Q: What does r²SCANh give for Bi₂KLiMg₂ in P4mm?
A: The theoretical band gap is 1.22 eV.

Task: estimate the HSE06 result for Ba₃NbO₈Ta in R3m.
Answer: theoretical band gap 6.10 eV

Task: estimate the TPSSh result for Al₂GaIn₂P₅ in I-4m2.
Answer: theoretical band gap 2.14 eV

Q: What does GW (G0W0 from PBEsol) give for CaZnHf2O6 in Imm2?
A: The theoretical band gap is 4.78 eV.

Q: What does HSE12s give for GePb₂Se₈Si in C2/m?
A: The theoretical band gap is 0.00 eV.

Task: estimate the HISS result for Hg₄MgS₄Te in Imm2.
Answer: theoretical band gap 0.72 eV

Task: estimate the LDA result for HfZr2S6 in P-31m.
Answer: theoretical band gap 0.78 eV

Task: estimate the HSE06+D3 result for BiBrS in P2₁/m (-0.8% biaxial strain in the (100) plane).
Answer: theoretical band gap 2.17 eV
Measurements on unstrained BiBrS (SbSI type, Pnma) find a band gap of 1.88 eV.